First-principles data

compound & case & method & remark & result \\
\hline
Ga vacancy near the SiO$_{2}$/GaN(1$\bar{1}$00) interface & 4.3 Å from the interface 2 plane, in GaN, coordinated to 4 N & HSE06 & one site in one model; the defect moves or rebonds away from this site; this method missed its lab check & isotropic Ga-69 hyperfine coupling of the atom with the most spin (charge state +2) 384.8 MHz \\
N vacancy with added H near the interface of Si$_{3}$N$_{4}$ on the polar faces of GaN & in the GaN, 1.4 Å away from interface 1 with Si$_{3}$N$_{4}$, gallium face (0001) & HSE06 & one site in one model; the passivant doesn't stay bonded at the defect; the defect moves or rebonds away from this site; its depth differs with its charge; this method missed its lab check & isotropic Ga-69 hyperfine coupling of the atom with the most spin (charge state +1) 1990.5 MHz \\